Computed values

Pt3B in Pnma, at the lattice parameters of Ni3B / SCAN / calculated electronic band gap: 0.00 eV
fcc Cu / DFT (r2SCAN) / mean density of states in a window of roughly ±0.2 eV centred on E_F: 0.276 states/eV per atom / average v_F: 11.78 10⁵ m/s
SiC in P3m1, +1.5% biaxial strain in the (0001) plane / EDIP (force field) / elastic strain energy: 7.249 meV atom⁻¹ / ⟨σ_∥⟩ (tension positive): 7.332 GPa
spinel Si3N4, (110)-plane biaxial strain: +1.6%, cell clamped out of plane / DFT-PBEsol / electron effective mass m*: 0.38 m₀ [observed: Si3N4 (amorphous): electron mass = 0.5 m_e (film, approximate value)]